Crystal & System & Method & Remark & Mean reaction energy (from zero up to this coverage) [eV] & Mean reaction energy (from 10.0 per nm² up to this coverage) [eV] \\
\hline
initially bare a-HfO2 with 15.1 HCl adsorbed per nm² & reaction HCl(g) → HCl(surface, split or whole), 1.20 nm² cell & rev-vdW-DF2//r²SCAN+rVV10 & not checked against measurements; a rebuilt layer, which a real surface needn't reach; one patch of a glass that a learned potential made & -0.90 & -0.67 \\